Simulation summary

crystal; symmetry; case; method; remark; result
SnZrSr₂O₆; I4/m, No. 87; ε_biax = +0.75% in the (001) plane; PET-MAD-S 1.6 (machine-learned potential); -; "energy relative to the unstrained cell 1.352 meV/atom; mean in-plane stress, positive in tension 2.110 GPa"
VP₂O₇; P2₁/c, No. 14; ε_biax = -1.6% in the (001) plane; PET-OMat-S (machine-learned potential); -; "energy relative to the unstrained cell 2.200 meV/atom; mean in-plane stress, positive in tension -1.506 GPa"
AlInAsP; Pmm2, No. 25; uniaxial [100] strain of -1%; PET-OMAD-S (machine-learned potential); -; "energy relative to the unstrained cell 0.693 meV/atom; uniaxial stress, positive in tension -0.913 GPa"
ZnCdS₂; P-4m2, No. 115; ε_biax = +1% in the (110) plane; DFT (PBE); -; "energy relative to the unstrained cell 0.760 meV/atom; mean in-plane stress, positive in tension 0.637 GPa"
Zn₃MgS₄; P3m1, No. 156; ε_biax = -0.75% in the (0001) plane; DFT (PBE); -; "energy relative to the unstrained cell 1.133 meV/atom; mean in-plane stress, positive in tension -1.094 GPa"
AlInSb₂; I-42d, No. 122; ε_biax = +3% in the (001) plane; PBE+D4; -; "energy relative to the unstrained cell 11.40 meV/atom; mean in-plane stress, positive in tension 1.828 GPa"
SnMgN₂; R3m, No. 160; uniaxial [0001] strain of +2%; SevenNet-0+D3(BJ) (machine-learned potential); -; "energy relative to the unstrained cell 3.569 meV/atom; uniaxial stress, positive in tension 4.025 GPa"
GeSb₂Se₄; -; sheet, -1% in-plane uniaxial strain perpendicular to the shortest lattice vector; DFT (LDA); -; "energy relative to the unstrained cell 0.614 meV/atom; uniaxial stress, positive in tension -1.037 N/m"
Al₂V₃N; P4₁32, No. 213; ε_biax = +1% in the (001) plane; MACE-MPA-0 (machine-learned potential); -; "energy relative to the unstrained cell 2.922 meV/atom; mean in-plane stress, positive in tension 3.789 GPa"
WS₂; -; sheet, uniaxial Δa/a0 = +1%, with a the shortest lattice vector; DFT (PBE); -; "energy relative to the unstrained cell 1.220 meV/atom; uniaxial stress, positive in tension 1.314 N/m"
PbGe₇; P3m1, No. 156; uniaxial [0001] strain of -2%; SevenNet-0 (machine-learned potential); -; "energy relative to the unstrained cell 1.043 meV/atom; uniaxial stress, positive in tension -0.633 GPa"
Zn₆S₃SeTe₂; P3m1, No. 156; ε_biax = -0.8% in the (0001) plane; MACE-MPA-0+D3(BJ) (machine-learned potential); -; "energy relative to the unstrained cell 1.025 meV/atom; mean in-plane stress, positive in tension -0.913 GPa"
GaAu₄La₂Sb; R-3m, No. 166; +2.4% biaxial (10-10) strain at constant perpendicular cell length; DFT (PBEsol); -; "energy relative to the unstrained cell 13.12 meV/atom; mean in-plane stress, positive in tension 3.706 GPa"
C15 Zn₂Hf; -; +1.5% shear, axes [001] and [110]; SevenNet-0 (machine-learned potential); -; "energy relative to the unstrained cell 0.333 meV/atom; shear stress 0.431 GPa"
Sc4TiN4P; Cm; -3% biaxial strain in the (100) plane; DFT (PBEsol); doubtful; energy relative to the unstrained cell 27.69 meV/atom
Sn₃SiSe₈; P-3m1, No. 164; ε_biax = -0.75% in the (0001) plane; PBE+D3(BJ); -; "energy relative to the unstrained cell 1.187 meV/atom; mean in-plane stress, positive in tension -0.991 GPa"